DFT results

1. 2H-germanium carbide, under an applied pressure of 3 GPa: GGA-PBEsol a-axis lattice constant 3.200 angstrom, unit cell dimension c 5.268 angstrom, density 6.015 g cm⁻³, avg. NN distance r_NN 1.962 angstrom, shortest C–neighbor distance in the first coordination shell 1.962 angstrom, maximum distance from C to its first-shell neighbors 1.973 angstrom
2. Li₂Cl₃ (R3̄c): revPBE (remark: doubtful: it includes the strain energy of another functional's geometry) E_form -1.24 eV atom⁻¹
3. Hg₂CdSTe₂ (P3m1): LDA lowest zone-center optical phonon frequency (negative if imaginary) 17.32 cm-1
4. CdI2-type magnesium dibromide: PBE+D3(BJ) (remark: without LO-TO splitting) highest phonon wavenumber at q = 0 (without LO–TO splitting) 304 cm-1